PET-OMat-S (machine-learned potential) predicts that rhombohedral ScV3O6 (scandium vanadium oxide) (R3) has an arithmetic mean of the Voigt and Reuss shear moduli of 66.08 GPa, an aggregate Young's modulus Y (VRH) of 177.6 GPa, an ω_max(Γ) of the simulation cell of 633.1 cm-1, an enthalpy of mixing ΔH_mix from the R-3c end members V2O3 and Sc2O3 of 3.825 meV per atom, a polycrystalline Poisson's ratio ν (Hill average) of 0.344 and an aggregate compressional wave velocity V_P of 7.923 km/s.